Simulation summary

We ran r2SCAN+rVV10 on the ligand transfer F* + AlCl3 → Cl* + AlFCl2, which hands Cl to a top La atom (originally bonded to 9 F) on (0001) LaF3 (1.33 nm^2 surface supercell) and found that its Cl-La separation at the saddle point (bond formed in the reaction) is 2.86 angstrom, its Al-F separation at the saddle point (bond formed in the reaction) is 1.75 angstrom, its r(Al-Cl) at the TS, bond broken is 2.80 angstrom and its minimum possible magnitude of the TS imaginary frequency is 100 cm^-1.